DFT results

Within r2SCAN, the (0001) surface of ZrAl8C7 (R-3m) is found to have a surface energy of 1.20 J/m2.